Simulation summary

PBEsol predicts that Li4MgZnSiGeO8 (space group No. 6) has a modulus of rigidity (Hill average) of 45.74 GPa, a polycrystalline Young's modulus (Hill) of 117.7 GPa, a maximum zone-centre phonon frequency ω_max of the modelled cell of 881.3 1/cm and a mixing energy relative to Li4Mg2SiGeO8 and Li4Zn2SiGeO8 in the Pm structure of 1.402 meV/atom.

SevenNet-l3i5 (machine-learned potential) predicts that Sn3GeS5Se3 (space group No. 1) has a modulus of rigidity (Hill average) of 17.70 GPa, a polycrystalline Young's modulus (Hill) of 45.10 GPa, a maximum zone-centre phonon frequency ω_max of the modelled cell of 294.4 1/cm and a mixing energy relative to Sn4S5Se3 and Ge4S5Se3 in the Cm structure of 6.946 meV/atom.